DFT results

Mg2Ti3Ta2O13 (Pm, no. 6), non-spin-polarized / GGA-PBE / mean atomic volume 12 A^3/atom
NbIBr3 (P-1, no. 2) / r²SCAN / enthalpy of formation -0.9 eV atom⁻¹
Cs2BaEuBr6 (P21/c) / GGA-PBE / maximum on-site magnetic moment 6.88 μ_B / saturation magnetization 0.18 T / energy advantage of parallel spin alignment over the best alternative arrangement 0.0 meV per magnetic atom
Ti2VB4C (P6_3/mmc, no. 194) / r²SCAN / incompressibility 269 GPa
RbIrTe2 (R-3m, no. 166) / GGA-PBE / enthalpy of formation -0.5 eV atom⁻¹
perovskite yttrium chromite / r2SCAN+U / theoretical direct band gap 3.05 eV
Rb2TlLuF6 (P1, no. 1) / HSE / enthalpy of formation -3.2 eV atom⁻¹
Bi2B2O3Te3 (R32, no. 155) / r2SCAN+rVV10 / magnetization M 0.0 μB per atom
CaMnNH (R-3m, no. 166) / r2SCAN+rVV10 / D_calc 3.66 g/cm^3 / cohesive energy 3.92 eV atom⁻¹
potassium hydroxide (KOH) (Cmc2_1, no. 36) / r2SCAN+rVV10 / enthalpy of formation -1.5 eV atom⁻¹ [lab value: KOH (P21/m): formation enthalpy = -424.8 kJ/mol (298 K)]
Mn6Co6BP5 (P2_1/m, no. 11) / r²SCAN / mean atomic volume 11 A^3/atom
Li3TlSnSe4 (P-42m, no. 111) / r²SCAN / D_calc 3.95 g/cm^3 / energy relative to competing phases 91 meV atom⁻¹ / cohesive energy 3.11 eV atom⁻¹
Ca2Co2Si (C2/c, no. 15) / r²SCAN / D_calc 4.02 g/cm^3 / energy relative to competing phases 184 meV atom⁻¹ / cohesive energy 3.80 eV atom⁻¹ / density of states at the Fermi energy 0.35 per eV per atom
Rb2HgBeF6 (Fm-3m, no. 225) / PBE0 / theoretical direct band gap 5.38 eV / D_calc 5.85 g/cm^3 / energy relative to competing phases 178 meV atom⁻¹
manganese dioxide (MnO2) (P2_1/c, no. 14) / r²SCAN / maximum altermagnetic spin splitting 0.29 eV / average altermagnetic spin splitting 0.048 eV / stabilization energy of the best altermagnetic state over the best non-altermagnetic state 6.9 meV per magnetic atom
MnCoNi2 (P4/mmm, no. 123) / r²SCAN / maximum on-site magnetic moment 3.54 μ_B / saturation magnetization 1.76 T / modulus of the electron spin polarization P(EF) 39 % / energy advantage of parallel spin alignment over the best alternative arrangement 99.8 meV per magnetic atom